Simulation summary

We ran r²SCAN on tetragonal CeAmIn₆ (P4/mmm) and found that its product of resistivity and electron mean free path along the least favourable axis is 23.4 ×10⁻¹⁶ Ω m². When monoclinic La₃BiNSe (P2₁/m) is calculated with r2SCAN+rVV10, the product of resistivity and electron mean free path along the least favourable axis is 51.7 ×10⁻¹⁶ Ω m².